DFT results

Crystal, Symmetry, Functional, Remark, Excess enthalpy over a mechanical mixture of R-3m TaNb₂C₂ and R-3m TaW₂C₂ [meV/atom]
Ta2NbW3C4, Pm, mBEEF, doubtful: it includes the strain energy of another functional's geometry, -0.149